Compound  System  Functional  Remark  Result
the reaction CH3C(O)CHC(CH2)O* → CH3CCHC(CH2)O* + O* on Co/Si-terminated CoSi(100) precovered with 15.4 Si per nm²  1.17 nm² cell  harmonic transition-state theory on r2SCAN+rVV10//rev-vdW-DF2  the same calculation in rev-vdW-DF2 missed its lab check on clean surfaces' barriers; the surface itself rearranges; an adsorbed state may be short-lived; the layer rearranges into a higher form than its reference, and a lower one may exist; the slab's lower magnetic state isn't used  log₁₀ of the forward rate constant k_f (s⁻¹) at 200 °C 10.5; log₁₀ of the forward rate constant k_f (s⁻¹) at 300 °C 11.0; log₁₀ of the forward rate constant k_f (s⁻¹) at 400 °C 11.3
Ruddlesden-Popper Ba2HfO4  (001) film at -2% biaxial strain, space group I4/mmm, the ideal Ruddlesden-Popper cell's axes a ≤ b  PBEsol on r2SCAN+rVV10 geometries  not checked against measurements  average BEC of O along a -2.77 e; average Born effective charge of O along the b axis -2.77 e; average c-axis Born charge of oxygen -2.68 e
CsCl-type NiAl Σ9 (221)[1-10] symmetric tilt grain boundary with interstitial N  with 1.35 solute atoms per square nanometre  GGA-PBEsol  not checked against measurements; a lower structure may exist  energy of segregation from the same kind of site in bulk NiAl to the most stable site (negative if bound) -1.28 eV
wurtzite Al0.75Sc0.25N alloyed with Ga at 16.7% of the cation sites  (0001) film, +3% biaxial strain, one Al28Sc12Ga8N48 SQS  r2SCAN+rVV10  -  unit-cell volume per cation site 23.41 Å3; c/a axial ratio 1.471; internal parameter u averaged over the cell 0.4032; average biaxial film stress σ_f (compressive negative) 9.2 GPa
non-polar orthorhombic (Pbcn) Hf0.5Zr0.5O2 with Ti on 6.25% of the cation sites  clamped to the polar phase's (001) plane at -1% biaxial strain, in its own lowest orientation, one quasi-random Hf15Zr15Ti2O64 cell  GGA-PBEsol  not checked against measurements  shortest cell edge in the pseudocubic setting 4.964 Å; middle pseudocubic lattice parameter 5.181 Å; longest edge of the pseudocubic cell 5.638 Å
gas-phase reaction Pb(NEt2)2 → PbH(NEt2) + EtN=CHMe  -  PBE0-D3(BJ)  not checked against measurements  one-step enthalpy of the transition state relative to the reactants at 298 K 107.4 kJ/mol; one-step activation entropy at 298 K and 1 bar -4 J/(mol K)
amorphous In-Ga-Zn-O (In:Ga:Zn = 5:1:6)  O atom (neighbours Ga at 1.82 Å (which has 4 O), Zn at 1.87 Å (4 O), Zn at 1.95 Å (5 O); 2.42 Å from the defect) at interstitial H (charge 0; as H on metal; nearest metals Zn at 1.6 Å, Zn at 1.8 Å, Zn at 2.4 Å, Zn at 3.2 Å and Zn at 3.3 Å)  HSE06 on r2SCAN geometries  a learned potential made the glass; the structure isn't a minimum in HSE06; this form is never the stable one in HSE06  s-projected atomic spin population (PAW sphere) 0.004 electrons; α minus β p-electron population in the atom's PAW sphere 0.112 electrons
disordered RuO2 layer on Ru(0001), with 3.8 OH per nm² (a model of ruthenium's native oxide)  reaction O-H* + Ru(tmm)(CO)3 → O-Ru(CO)3(tmm·H)* (Ru(tmm)(CO)3 = tricarbonyl(trimethylenemethane)ruthenium), 1.57 nm² cell, gas at 10 Pa  transition-state theory on optB88-vdW//r2SCAN+rVV10  r2SCAN+rVV10 missed its lab check on sticking probabilities; a lower path may exist; includes a change of the surface's moments; its electronic state is in doubt; one patch of a glass that a learned potential made; the adsorbed molecule has a nearly broken bond; the product can fall back, so it assumes a further step that takes 1 s  base-10 logarithm of the per-site net rate in s⁻¹ at 150 °C, assuming no competing reactions 0.7; base-10 logarithm of the per-site net rate in s⁻¹ at 250 °C, assuming no competing reactions -1.4; base-10 logarithm of the per-site net rate in s⁻¹ at 350 °C, assuming no competing reactions -3.4; base-10 logarithm of the per-site net rate in s⁻¹ at 450 °C, assuming no competing reactions -4.8
lone Hf ad-atom on Cu(100)  -  r2SCAN+rVV10  -  nearest-neighbor Cu distance at the saddle point of the minimum-barrier hop 2.36 Å; Δz from the clean surface's topmost atom, at the saddle point of the hop with the lowest activation energy 1.69 Å; Bader charge at the transition state for the most favourable hop 1.08 e; magnitude of the Hirshfeld atomic spin population N↑ − N↓ of the adatom at the easiest hop's saddle point 0.00 Bohr magnetons
hydroxylated monoclinic HfO2(001), with 7.6 bridging OH per nm², after adsorbing 1.9 HF per nm²  1.05 nm² cell  r2SCAN+rVV10  -  Q_Bader (mean, before modification) of surface Hf that ends up bonded to 1 added F 2.69 e; mean net atomic charge (Bader) after modification, surface Hf with 1 added F neighbors 2.77 e; mean interatomic distance, prior to modification, along the Hf–O back bonds that stay intact, for surface Hf binding 1 added F 2.093 Å; mean bond distance from surface Hf carrying 1 added F to its back-bonded O neighbours, intact bonds, after modification 2.148 Å
amorphous Al2O3/bixbyite In2O3(001) heterostructure containing a near-interface Ga_In center with extra H  in the bixbyite In2O3 region, d = 3.7 Å from interface 1  r2SCAN meta-GGA  one site in one model; not checked against measurements  H binding energy E_b (vs. free atom, E_F at the bixbyite In2O3 VBM, positive = bound) 4.38 eV; E_bind(H) (isolated-atom reference, exothermic positive, E_F at midgap of bixbyite In2O3) 3.54 eV; binding energy relative to an isolated H atom with the Fermi level at the conduction band minimum of bixbyite In2O3 (positive = bound) 2.71 eV
(Gd, Nb)-codoped t-ZrO2 (P42/nmc) with dopants on 6.25% and 6.25% of cation sites, respectively  stress-free, Zr28Gd2Nb2O64 SQS supercell, one configuration  HSE06 hybrid DFT  the same calculation in r2SCAN+rVV10 missed its lab check  average low-frequency dielectric constant at constant strain 46.4; smallest principal component of the clamped static dielectric tensor 20.6; intermediate principal value of the clamped static dielectric tensor 55.4; largest principal static ε_r at constant strain 63.1
amorphous InGaZnO4 with a low mass density of 5.53 g cm⁻³  O atom (bonded to 2 Ga and 1 Zn; 3.18 Å from the defect) at an O vacancy (charge 0; the missing O was bonded to 1 In, 2 Ga and 1 Zn; nearest metals Zn at 1.5 Å, Ga at 1.7 Å, Ga at 2.3 Å, In at 2.4 Å and Ga at 3.7 Å)  LAK on r2SCAN geometries  such values missed their lab check; a learned potential made the glass  ¹⁷O NMR quadrupolar coupling parameter C_Q 4.92 MHz
intermediate complex in the gas-phase insertion reaction of RhCl(CO)2 with SiH2 forming Rh(SiH2Cl)(CO)2  S = 0, old bonds retained and new bonds formed, not on the reaction path  ωB97X-D3(BJ)  -  Rh-Cl bond length (bond that breaks during the reaction) 2.37 Å; Rh–Cl Mayer BO (bond cleaved in the reaction) 0.45; rhodium–silicon distance for the bond that the reaction forms 2.75 Å; Mayer bond order (MBO) of the Rh–Si bond created during the reaction 0.31; silicon–chlorine distance for the bond that the reaction forms 2.24 Å; Mayer bond order (MBO) of the Si–Cl bond created during the reaction 0.77
a Si dangling bond (backed by three Si) near the interface of HfO2/SiO2 on Si(001)  0.6 Å into the Si from interface 4, the lower (001) face of Si against SiO2, total charge 0, reaction: Si-H + H2O → Si-OH + H2  r2SCAN meta-GGA  one path at one site in one model; an end point may not be fully relaxed; the path dips below its start; not checked against measurements  barrier for the forward reaction 1.54 eV
aqueous cleavage of the Si-As bond of SiH2(OH)-AsH2 (a cluster model of arsenic-doped silicon) by HF2⁻  plus 3 explicit H2O, etchant conc. 1 M, proceeding associatively  DLPNO-CCSD(T)/CBS//B3LYP-D4 plus ωB97M-V/SMD solvation  this method missed its lab check  complexation free energy at 25 °C (reactant complex minus separated reactants) 25.6 kJ/mol; Gibbs free energy of the first transition state (Si-F bond formation) relative to the separated reactants at 25 °C 49.9 kJ/mol; ΔG(INT) vs. separated reactants (adduct, 25 °C) 37.6 kJ/mol; G_rel of transition state 2 (H transfer and Si–As bond rupture, 25 °C, zero at the isolated reactants) 38.6 kJ/mol; ΔG_PC relative to isolated reactants (T = 25 °C) -75.6 kJ/mol
amorphous In-Ga-Zn-O (In:Ga:Zn = 10:1:1)  O atom (bonded to 4 In; 3.15 Å from the defect) at an O vacancy (charge 0; the missing O was bonded to 3 In; nearest metals In at 1.8 Å, In at 1.8 Å, In at 3.0 Å, In at 3.2 Å and In at 3.5 Å)  LAK on r2SCAN geometries  such values missed their lab check; a learned potential made the glass  ¹⁷O NMR quadrupolar coupling parameter C_Q 2.97 MHz
SiO2(101) surface (α-cristobalite) bearing 4.9 OH/nm² as single silanols  reaction O-Hf(C5H5)(NMe2)2* + HCOOH → O-Hf(C5H5)(NMe2)(O2CH)* + HNMe2 (co-reactant's ligand exchange; following O-H* + HfCp(NMe2)3 → O-Hf(C5H5)(NMe2)2* + HNMe2; the grafted Hf is bonded to one O of the surface), surface cell area 1.63 nm²  transition-state theory on HSE06-D3(BJ)//r2SCAN+rVV10  r2SCAN+rVV10 missed its lab check on barriers  log10(rate/s⁻¹) per free site from the gas at 1 Torr, 100 °C 4.8; log10(rate/s⁻¹) per free site from the gas at 1 Torr, 200 °C 4.0; log10(rate/s⁻¹) per free site from the gas at 1 Torr, 300 °C 3.5; log10(rate/s⁻¹) per free site from the gas at 1 Torr, 400 °C 3.1; log k (base 10, s⁻¹) referenced to the adsorbed state, T = 100 °C 11.2; log k (base 10, s⁻¹) referenced to the adsorbed state, T = 200 °C 11.3
bixbyite In2O3  V_In, In site with 6 O ligands, mean bond length 2.19 Å, net spin moment 1 μB when the charge is 0 and 0 μB when it is -1  DD-r2SCAN + one-dimensional multiphonon theory with HSE06 coupling  one charge is never the lowest (negative U); the host also self-traps holes; from an extrapolated curve; other routes probably dominate; such values missed their lab check badly, and real capture can be far faster  σ_p (direct multiphonon, 300 K, q = -1) 6.9e-17 cm²
the gas-phase dissociation InH2(NH3)⁻ (in loosely held pieces) → InH(NH3) + H⁻  -  ωB97M-V//ωB97X-D3(BJ)  not checked against measurements  dissociation energy D_0 1.93 eV
anosovite-type Ta3N5  Y_Ta, substitutional on Wyckoff letter c (multiplicity 4), nitrogen coordination number 6, mean neighbour distance 2.08 Å  r2SCAN with HSE06 band edges  a charge may not be stable; less sure for a partly filled d or f shell  (4+/3+) level relative to the valence band maximum 0.18 eV; (4+/3+) level's depth below the conduction band minimum 2.09 eV; (3+/2+) level relative to the valence band maximum 0.36 eV; (3+/2+) level's depth below the conduction band minimum 1.92 eV
θ-Al2Cu  Ga_Cu  GGA-PBEsol  not checked against measurements  P_min, lowest principal value of the elastic dipole tensor P_ij (P > 0 for expansion) 4.1 eV; intermediate eigenvalue of the elastic dipole tensor (positive for lattice expansion) 4.1 eV; largest eigenvalue of the defect force-dipole tensor (positive when the defect expands the lattice) 5.7 eV
the gas-phase dissociation WHCl4 → WCl4 + H  -  CCSD(T)//ωB97X-D3(BJ)  not checked against measurements  bond strength (BDE, 0 K) 1.91 eV
Bi-doped 3C-SiC (F-43m) with 6.25% of the Si sites substituted (3.0×10²¹ cm⁻³)  neutral dopants in a periodic supercell, undoped r2SCAN lattice parameters, without SOC  LAK on r2SCAN geometries  the same calculation in HSE06 missed its lab check  calculated doped-minus-undoped band gap difference using the host-like band edges -0.050 eV